Calculated properties

amorphous HfO2 with 6.7 OH per nm², reaction O-H* + HfCpCl3 → O-Hf(C5H5)Cl2* + HCl (HfCpCl3 = trichloro(cyclopentadienyl)hafnium) at a full inhibitor layer of butanethiol (bound by BuSH + OH* → C4H9S* + H2O; 3.3 per nm²), 1.19 nm² cell | HSE06-D3(BJ)//r2SCAN+rVV10 (remark: not checked against measurements; one patch of a glass that a learned potential made) | reaction energy including product desorption, relative to the separated reactants -0.45 eV